DFT results

Formula, Theory, Remark, Forward activation barrier from the adsorbed reactant [eV], ETS − E(gas-phase reactant) [eV]
the reaction cyclo[C(CH2CH3)CH2CH2CH2CH]* → cyclo[C(CH2CH3)CH2CH2CHCH]* + H* on Ru(10-11), optB88-vdW//rev-vdW-DF2, the same calculation in rev-vdW-DF2 missed its lab check, 0.35, -1.35